Calculated properties

* ferroelectric LiTaO3 (R3c), Ru on Ta's site: HSE06 distance from the Ru atom to its nearest neighbour, O (charge +3) 1.73 Å, displacement of the Ru atom from the lattice site (charge +3) 0.06 Å, distance from the Ru atom to its nearest neighbour, O (charge +2) 1.72 Å, displacement of the Ru atom from the lattice site (charge +2) 0.04 Å, distance from the Ru atom to its nearest neighbour, O (charge +1) 1.79 Å, displacement of the Ru atom from the lattice site (charge +1) 0.03 Å
* cubic TiSrO$_{3}$ (Pm$\bar{3}$m), ruthenium atom occupying a strontium lattice site (Ru$_{\mathrm{Sr}}$): DD-RSH-CAM distance from the Ru atom to its nearest neighbour, O (charge -2) 2.09 Å, displacement of the Ru atom from the lattice site (charge -2) 1.69 Å
* cubic In$_{2}$O$_{3}$, ruthenium atom occupying an indium lattice site (Ru$_{\mathrm{In}}$), lattice site of multiplicity 8 and Wyckoff letter a, bonded to 6 O, bond lengths averaging 2.18 Å: HSE06 distance from the Ru atom to its nearest neighbour, O (charge 0) 2.09 Å, displacement of the Ru atom from the lattice site (charge 0) 0.00 Å
* B-Ta$_{2}$O$_{5}$, interstitial ruthenium (Ru$_{\mathrm{i}}$): DD-RSH-CAM distance from the Ru atom to its nearest neighbour, O (charge 0) 2.00 Å
* monoclinic WO$_{3}$ (P2$_{1}$/c), ruthenium atom occupying a tungsten lattice site (Ru$_{\mathrm{W}}$): r2SCAN distance from the Ru atom to its nearest neighbour, O (charge +2) 1.71 Å, displacement of the Ru atom from the lattice site (charge +2) 0.12 Å, distance from the Ru atom to its nearest neighbour, O (charge +1) 1.70 Å, displacement of the Ru atom from the lattice site (charge +1) 0.07 Å, distance from the Ru atom to its nearest neighbour, O (charge 0) 1.74 Å, displacement of the Ru atom from the lattice site (charge 0) 0.09 Å
* orthorhombic ZrO$_{2}$ (Pca2$_{1}$), interstitial ruthenium (Ru$_{\mathrm{i}}$): r2SCAN (remark: this charge state isn't settled) distance from the Ru atom to its nearest neighbour, O (charge +5) 1.90 Å, distance from the Ru atom to its nearest neighbour, O (charge +4) 1.91 Å, distance from the Ru atom to its nearest neighbour, O (charge +3) 1.96 Å, distance from the Ru atom to its nearest neighbour, O (charge +2) 2.02 Å, distance from the Ru atom to its nearest neighbour, O (charge 0) 2.03 Å, distance from the Ru atom to its nearest neighbour, O (charge -2) 2.01 Å
* tetragonal PbTiO3 (P4mm), Ru on Ti's site: r2SCAN distance from the Ru atom to its nearest neighbour, O (charge +2) 1.76 Å, displacement of the Ru atom from the lattice site (charge +2) 0.28 Å, distance from the Ru atom to its nearest neighbour, O (charge +1) 1.81 Å, displacement of the Ru atom from the lattice site (charge +1) 0.28 Å, distance from the Ru atom to its nearest neighbour, O (charge 0) 1.81 Å, displacement of the Ru atom from the lattice site (charge 0) 0.27 Å
* t-HfO$_{2}$, interstitial ruthenium (Ru$_{\mathrm{i}}$): r2SCAN (remark: this charge state isn't settled) distance from the Ru atom to its nearest neighbour, O (charge +6) 1.86 Å, distance from the Ru atom to its nearest neighbour, O (charge +5) 1.91 Å, distance from the Ru atom to its nearest neighbour, O (charge +3) 1.99 Å, distance from the Ru atom to its nearest neighbour, O (charge +2) 2.03 Å, distance from the Ru atom to its nearest neighbour, O (charge 0) 2.03 Å, distance from the Ru atom to its nearest neighbour, O (charge -1) 2.11 Å